First-principles data

Formula; Case; Theory; Remark; Total ionization cross section at an incident electron energy of 10 eV [Å²]; Total ionization cross section at an incident electron energy of 12 eV [Å²]; Total ionization cross section at an incident electron energy of 15 eV [Å²]; Total ionization cross section at an incident electron energy of 20 eV [Å²]; Total ionization cross section at an incident electron energy of 30 eV [Å²]; Total ionization cross section at an incident electron energy of 50 eV [Å²]
gaseous ZnMe(iBu); name: isobutyl(methyl)zinc; binary-encounter-Bethe (BEB) theory on G0W0 levels//ωB97X-D3(BJ); not checked against measurements; 0.160; 0.650; 2.55; 6.54; 12.3; 17.0
gaseous AlF(NH2); name: amidofluoroaluminium; binary-encounter-Bethe (BEB) theory on G0W0 levels//ωB97X-D3(BJ); not checked against measurements; 0.149; 0.562; 1.20; 2.64; 4.66; 6.35
gaseous LaCl3(PMe3); name: trichloro(trimethylphosphine)lanthanum; binary-encounter-Bethe (BEB) theory on G0W0 levels//ωB97X-D3(BJ); not checked against measurements; 0.0155; 1.36; 5.56; 12.6; 21.9; 28.8
gaseous AlCl(SMe); name: chloro(methanethiolato)aluminium; binary-encounter-Bethe (BEB) theory on G0W0 levels//ωB97X-D3(BJ); not checked against measurements; 0.297; 1.11; 3.14; 6.62; 10.9; 13.7
gaseous Se(OH)(OtBu); name: (tert-butoxo)(hydroxo)selenium; binary-encounter-Bethe (BEB) theory on G0W0 levels//ωB97X-D3(BJ); not checked against measurements; 0.280; 0.862; 2.65; 6.86; 13.0; 18.2
gaseous FeCl2(CO); name: carbonyldichloroiron; binary-encounter-Bethe (BEB) theory on G0W0 levels//ωB97X-D3(BJ); not checked against measurements; 0.00282; 0.266; 1.86; 4.50; 8.45; 11.9
gaseous SiBr(NMe2); name: bromo(dimethylamido)silicon; binary-encounter-Bethe (BEB) theory on G0W0 levels//ωB97X-D3(BJ); not checked against measurements; 0.252; 1.34; 3.45; 7.24; 12.3; 15.8
gaseous SiCpCl3; name: trichloro(cyclopentadienyl)silane; binary-encounter-Bethe (BEB) theory on G0W0 levels//ωB97X-D3(BJ); not checked against measurements; 0.191; 0.746; 3.46; 9.16; 17.2; 23.5
gaseous MoOCl3; name: trichlorooxomolybdenum; binary-encounter-Bethe (BEB) theory on G0W0 levels//ωB97X-D3(BJ); not checked against measurements; 0.0492; 0.185; 1.81; 5.66; 10.7; 14.8
gaseous P(NH2)(OtBu)2; name: aminobis(tert-butoxy)phosphine; binary-encounter-Bethe (BEB) theory on Hartree-Fock orbitals with an ωB97M-V threshold; not checked against measurements; 0.322; 0.771; 2.68; 8.58; 18.1; 26.6
gaseous SnHI; name: hydridoiodotin; binary-encounter-Bethe (BEB) theory on G0W0 levels//ωB97X-D3(BJ); not checked against measurements; 0.361; 1.93; 4.23; 7.10; 10.1; 11.2
gaseous Ti(NHMe)(OMe)3; name: trimethoxo(methylamido)titanium; binary-encounter-Bethe (BEB) theory on G0W0 levels//ωB97X-D3(BJ); not checked against measurements; 0.185; 1.19; 3.33; 8.59; 16.2; 22.8